Simulation summary

wurtzite ZnO (P63mc), Mn on Zn's site, charge +1, spin 2, about Cs symmetry, nucleus: Zn with 4 O at 1.96 to 2.02 Å, 3.27 Å from the atom with the most spin, mean of 2 alike by HSE06 (remark: the isotropic part lacks core polarization) -> isotropic hyperfine coupling constant of ⁶⁷Zn 1.02 MHz, ⁶⁷Zn dipolar hyperfine coupling T (A∥ = a_iso + 2T) 0.14 MHz